First-principles data

Within SevenNet-0 (machine-learned potential), Rb3CO3F [#176] is found to have a Hill shear modulus of 4.89 GPa, a Hill Young's modulus E_H of 13.58 GPa, an elastic tensor component C11 of 42.42 GPa, an elastic tensor component C12 of 13.89 GPa, an elastic tensor component C13 of 11.53 GPa and an elastic tensor component C33 of 27.83 GPa.
Within r²SCAN, Nb4As3P [#5] is found to have a Hill shear modulus of 101.5 GPa, a Hill Young's modulus E_H of 255.7 GPa, a highest Γ-point phonon frequency of the simulation cell of 350.9 cm^-1, a NbAs–NbP mixing energy (I41md endmembers as reference) of 10.63 meV/atom, a Poisson's ratio ν_H in the Hill approximation of 0.260 and a longitudinal sound speed in the polycrystalline material of 6.419 km s⁻¹.
Within PET-OMAD-S (machine-learned potential), La2AsSe [R-3m] is found to have a Hill shear modulus of 18.52 GPa, a Hill Young's modulus E_H of 51.28 GPa, an elastic tensor component C11 of 102.2 GPa, an elastic tensor component C12 of 51.84 GPa, an elastic tensor component C13 of 70.43 GPa and an elastic tensor component C33 of 77.16 GPa.
Within MACE-MPA-0 (machine-learned potential), Ba4NaCuO6 [C2/m] is found to have a Hill shear modulus of 31.78 GPa, a Hill Young's modulus E_H of 82.40 GPa, a highest Γ-point phonon frequency of the simulation cell of 536.6 cm^-1, a Poisson's ratio ν_H in the Hill approximation of 0.296, a longitudinal sound speed in the polycrystalline material of 4.457 km s⁻¹ and an isotropic aggregate V_S of 2.397 km s⁻¹.